W3Mo (P4/mmm), neutral W vacancy (next to 4 Mo and 4 W), 32-atom cell; PBEsol; electronic density of states near the Fermi level (within about 0.4 eV): 0.515 states/eV per atom